Calculated properties

| Compound | Space group | Case | Method | Result |
|---|---|---|---|---|
| Al3Rh(11-20) surface | P6_3/mmc | 6.4 Å thick layer | HISS | calculated electronic band gap 0.00 eV |
| Al2SrP2 | P6_3/mmc | substitutional Si impurity at the Al site, substituted fraction x = 1/12 | r²SCAN | substitutional energy 1.47 eV |